1. MnNi6Co [Amm2]: SevenNet-l3i5 (machine-learned potential) bulk modulus B 178 GPa
2. Sb₂SSeTe, nanosheet, bilayer, 0° twist, Te atop S: HSE03 (remark: doubtful: the step to a band edge, which was taken from another method's bands, may not hold here) calculated band gap 0.30 eV